Simulation summary

Ca2Si (Fm-3m)
functional: LAK
theoretical least direct gap: 1.08 eV
observed: Ca2Si (Pnma): band gap = 0.9 eV (298 K)

PdHf₂O₆ (Pca2₁)
functional: DFT (r2SCAN)
volume: 11.2 Å³/atom

Cu2SnO5 (Cmcm)
functional: r²SCAN+rVV10
density: 5.87 g/cm³
energy above competing phases: 180 meV/atom
cohesive energy: 4.22 eV/atom

Sc₃Se₃S (Cm)
functional: r²SCAN+rVV10
volume: 22.5 Å³/atom

NiPd₂Cu (P4/mmm), (111) surface
functional: DFT (PBEsol)
surface energy: 1.77 J/m2

MoH₂F₈ (P1)
functional: hybrid DFT (HSE06)
theoretical least direct gap: 5.40 eV

perovskite DyVO₃
functional: r²SCAN+U
remark: 4f moments left out
magnetic moment: 0.00 μB/atom

LiMg₂BiTe (R3m), light: sun, lifetime: 1, gap: HSE06, bands: semilocal
functional: AMSET (on r²SCAN's bands)
mobility of electrons in the cell: 518.9 cm²/(V s)
mobility of holes in the cell: 199.5 cm²/(V s)

BaMn₃Se₄ (Cmcm)
functional: DFT (r2SCAN)
magnetic moment: 0.00 μB/atom

MgAlPO (P2)
functional: r²SCAN+rVV10
formation energy: -1.78 eV/atom

SrAcFe₃O₇ (P2₁)
functional: DFT (r2SCAN)
volume: 15.0 Å³/atom

Cu₃HfO₅ (P2₁)
functional: DFT (r2SCAN)
theoretical band gap: 0.88 eV

Ga₂WN₄ (P2₁)
functional: r²SCAN+rVV10
volume: 11.4 Å³/atom

CaCr₂Bi₂ (I4/mmm)
functional: DFT (r2SCAN)
largest atomic moment: 3.53 μB
magnetisation: 0.03 T
size of the spin polarisation at Fermi level: 45 %
lead of parallel spins over the best other order: -290 meV per magnetic atom

Ti₃N₄ (P4₁22)
functional: the learned potential PET-MAD, at its own relaxed structure and not DFT's
volume in a learned potential, at its own relaxed structure: 10.68 Å³ per atom
formation energy in a learned potential, at its own relaxed structures: -1.607 eV per atom
energy above rivals in a learned potential, at its own relaxed structures: 106 meV per atom

GaAl4N5 (Cmc21)
functional: DFT (r2SCAN)
formation energy: -1.43 eV/atom